According to r2SCAN+rVV10 with HSE06 band edges, substitutional Re on the In site (ReIn) in InAs (optimal growth conditions for doping, Re at 0 eV and In at -0.55 eV on a chemical-potential scale where the pure elements are 0) (remark: the defect may not keep this charge in a larger cell; not checked against measurements) has a formation energy with Fermi level at valence band top (charge +3) of 2.70 eV.
At the ωB97M-V//ωB97X-D3(BJ) level, the reactant complex for HN(CH3)2 + cyclo[OSiH2OSiH2OSiH2] → CH3N(CH3)SiH2OSiH2OSiH2OH in the gas phase (singlet; second reactant: a molecular model of a siloxane ring of three Si; surface modeled: silica) (remark: not checked against measurements) shows an enthalpy at 298 K relative to the separated reactants of -33.3 kJ/mol.
According to r2SCAN on r2SCAN+rVV10 geometries, a surface O atom (bonded to H, and to C of the adsorbate; donating an H bond to O; 1.2 Å above the adsorbate-free surface's top heavy atom) beside reacted CO2 (turned into CHO3 (with OH from the slab, on In and Zn)) on am-InGaZnO4 with a surface OH concentration of 6.9 per nm² (adsorbate coverage of 0.86 per nm²) (remark: one small patch, and a learned potential made the glass; the surface is metastable, as it has a lower form; other products may be lower) has a Bader charge of O (ground state) of -1.25 e and a Bader charge of O (with the core hole, counting its charge) of -0.73 e.
According to ωB97M-V without VV10//ωB97X-D3(BJ), gaseous GeH3(NHtBu) (name: (tert-butylamino)germane) has a dipole moment of 0.87 D.
According to PBEsol on r2SCAN+rVV10 geometries, a free-standing (0001) film of 9 cation layers cut from layered hexagonal (P63/mmc) AlN (indices based on a 3.3 × 3.3 × 4.1 Å unit cell, bare surfaces) (remark: not checked against measurements) has a surface energy (mean of both faces) of 0.95 J/m², an energy relative to the bulk wurtzite (P63mc) phase of 307.6 meV per cation, an energy of the crystal that it was cut from relative to the bulk wurtzite (P63mc) phase of 183.6 meV per cation and a magnitude of the difference between its faces' vacuum levels of 0.00 eV.
At the HSE06 on r2SCAN geometries level, an O atom (bonded to 2 In and 1 Ga at 1.83 to 2.43 Å) in amorphous In-Ga-Zn-O (In:Ga:Zn = 3:1:2) (pristine structure from quench run 3) (remark: such values missed their lab check; a learned potential made the glass) shows a quadrupole coupling C_Q of ¹⁷O of 6.45 MHz.
At the PBE0-D3(BJ)/SMD//B3LYP-D4 level, hydrolysis of the Si–N bond in the silicon nitride cluster model Si(NH2)2F-NHSiH3 by water in aqueous solution (neat H₂O, associative path, 2 added explicit H₂O) (remark: this method missed its lab check) shows a Gibbs energy of the reactant complex relative to the separated reactants (25 °C) of 10.4 kJ/mol, a Gibbs energy of the first transition state relative to the separated reactants (Si-O forms, 25 °C) of 40.1 kJ/mol, a Gibbs energy of the first intermediate relative to the separated reactants (adduct, 25 °C) of 38.1 kJ/mol, a Gibbs energy of the second transition state relative to the separated reactants (3 H transfers, 25 °C) of 55.4 kJ/mol, a Gibbs energy of the second intermediate relative to the separated reactants (adduct, 25 °C) of -29.5 kJ/mol and a Gibbs energy of the third intermediate relative to the separated reactants (adduct, 25 °C) of 26.3 kJ/mol.
According to optB88-vdW//r2SCAN+rVV10, the reaction C2H3O2* + NH3 → AcOH + NH2* at a full inhibitor layer of acetic acid (bound by AcOH → C2H3O2* + ½ H2; 7.6 per nm²) on bare Ru(0001) slab (1.57 nm² surface unit cell) (remark: r2SCAN+rVV10 missed its lab check on layers' densities and losses) has a transition-state energy (relative to the separated reactants) of 1.03 eV, a reaction energy (from the separated reactants to the adsorbed products) of 0.89 eV, a reaction energy (from the separated reactants to the separated products) of 1.27 eV and a desorption energy of the gaseous product of 0.38 eV.
According to PBE0-D3(BJ)//ωB97X-D3(BJ), gaseous MoO2(NH2) (name: amidodioxomolybdenum) (remark: not checked against measurements) has a vertical ionization energy of 8.87 eV, an adiabatic ionization energy of 8.53 eV, a vertical electron affinity of 1.32 eV, an adiabatic electron affinity of 1.48 eV and an anion vertical detachment energy of 1.55 eV.
According to r2SCAN+rVV10, the reaction BH3(g) + H* → BH2* + H2(g) (exchange with a surface group; the two bonds swap partners) at a surface Si atom on H-covered Si(111) (1.15 nm² cell) has a length of the new B-Si bond in the product of 1.98 Å.
According to ωB97M-V/SMD//B3LYP-D4, In(OH)2(H2O)-PH2 (InP cluster model) + H2O at TS1 of aqueous In-P bond cleavage (3 further explicit waters, in pure water, hydrolysis; at this point: H transfer) has a In-P Wiberg bond order (bond to the leaving group) of 0.69, an intrinsic atomic orbital charge on the central In of 1.45 e and an intrinsic atomic orbital charge on the leaving P of -0.05 e.
According to DD-PBE0, H at an interstitial site in amorphous Ga-Zn oxide (Ga:Zn = 1:5 at. ratio) (sample mean, EF at the conduction-band edge, referenced to ½H2) (remark: a learned potential made the glass; not checked against measurements) has a formation energy at the most stable site (charge +1) of -0.42 eV and a formation energy at the most stable site (charge -1, counting only the hydride at -1) of -0.20 eV.
According to RPBE//r2SCAN+rVV10, the reaction OH(surface) + HBr(g) → Br(surface) + H2O(g) on hydroxylated m-HfO2(-111) [2.3 terminal + 2.3 bridging OH nm⁻², 0.8 OH nm⁻² → Br] (surface unit cell of 1.31 nm²) (remark: not checked against measurements) has a mean reaction energy (from zero up to this coverage) of -0.30 eV.
At the r2SCAN+rVV10 level, polar orthorhombic (Pca21) ZrO2 with Al on 6.25% of the cation sites and compensating vacancies on 1.56% of the O sites ((111) film at +2% biaxial strain, one quasi-random Zr30Al2O63 cell) (remark: not checked against measurements; the polar phase is strongly distorted) shows a mean static permittivity (at fixed strain) of 29.0, a static permittivity normal to the film (at fixed strain) of 30.6, a mean optical permittivity of 4.92, a static permittivity along the long axis a (at fixed strain) of 21.3, a static permittivity along b (at fixed strain) of 30.6 and a static permittivity along the polar axis c (at fixed strain) of 35.2.
According to BEEF-vdW on rescaled rev-vdW-DF2 geometries, C in place of one Ir atom 3.8 Å below the Ir(100) surface (C relaxes off the site) (remark: the same calculation in rev-vdW-DF2 missed its lab check on pure metals; the real surface reconstructs, unlike this one) has a substitution energy (C taken from gaseous CH4 minus 2 H2, Ir returned to solid Ir) of 4.35 eV.
At the optB88-vdW//rev-vdW-DF2 level, CO* dissociation to C* and O* on the Mo(110) surface in the presence of preadsorbed oxygen (10.7 atoms/nm²) (1.12 nm² surface supercell) (remark: not checked against measurements; the layer has a lower arrangement that the search missed) shows a reaction energy (each species adsorbed separately) of -1.28 eV.
According to rev-vdW-DF2, the band of the Si-N stretch of NH2 bonded to Mo and Si (mixed with the motion of the slab's own bonds; one mode per cell) at the reacting site after the step Mo(CO)6 → Mo(CO)5* + CO on β-Si3N4(0001) functionalized with NH2 at 6.0/nm² and NH at 6.0/nm² (1.5 nm² supercell) (remark: such values missed their lab check in r2SCAN+rVV10; the product may have lower forms) has a harmonic wavenumber of 758 cm-1.
According to PBE0-D3(BJ), the gas-phase reaction WCl(NH2)5 → W(NH2)5 + Cl has a bond dissociation enthalpy at 298 K of 270.2 kJ/mol and a reaction entropy at 298 K and 1 bar of 152 J/(mol K).
At the ωB97X-D3(BJ) level, gaseous InMe2(OCH2CF3) (name: dimethyl(2,2,2-trifluoroethoxo)indium) shows a Hirshfeld charge on the In atom of 0.63 e, a Hirshfeld charge on each methyl ligand of -0.15 e and a Hirshfeld charge on the 2,2,2-trifluoroethoxo ligand of -0.34 e.
According to HSE06 on r2SCAN geometries, an H atom (neighbours In at 1.75 Å (which has 3 O); nearest O at 2.56 and 2.70 Å) at an O vacancy holding one H (charge -1; as H on metal; the missing O was bonded to 3 In and 1 Ga; nearest metals In at 2.2 Å, In at 2.2 Å, Ga at 2.6 Å, In at 2.9 Å and In at 3.0 Å) in amorphous In-Ga-Zn oxide (In:Ga:Zn = 4:1:1) (remark: such values missed their lab check, which had only other elements; a learned potential made the glass; metals trap two of the electrons, and in HSE06 such forms are almost never as stable as charge +1; includes a lasting rearrangement of the glass) has a quadrupole coupling C_Q of ²H of 0.061 MHz and a field-gradient asymmetry η of 0.15.
At the LAK level, LiIrGa2 in Fm-3m (structure optimized with r2SCAN) shows a mean Fermi velocity of 9.81 ×10⁵ m/s.
According to r2SCAN-D4//ωB97X-D3(BJ), the AsH3⁺ + B + 2e⁻ fragmentation channel of gas-phase B(AsH3) under electron ionization (remark: not checked against measurements) has a thermochemical threshold energy at 0 K of 10.20 eV.
At the r2SCAN meta-GGA level, P42/nmc-phase ZrO2 with 4.69% O-site vacancies left uncompensated (Zr32O61 cell at its equilibrium lattice parameters) (remark: not checked against measurements) shows a shortest edge of the pseudocubic cell of 5.084 Å, a middle edge of the pseudocubic cell of 5.085 Å and a longest edge of the pseudocubic cell of 5.206 Å.
According to r2SCAN+rVV10, polar orthorhombic (Pca21) Hf0.5Zr0.5O2 with N on 3.12% of the anion sites and compensating vacancies on 1.56% of the O sites ((001) film at 0% biaxial strain, one quasi-random Hf16Zr16O61N2 cell) has a volume per cation site of 33.61 Å³, a mean polar displacement of the anions from their fluorite sites of 0.274 Å and a mean in-plane stress (positive if tensile) of 0.0 GPa.